Computed values

La4PTe2Se (space group P2/m) / MACE-MPA-0 (machine-learned potential) (remark: without LO-TO splitting) / top optical phonon: 231 cm-1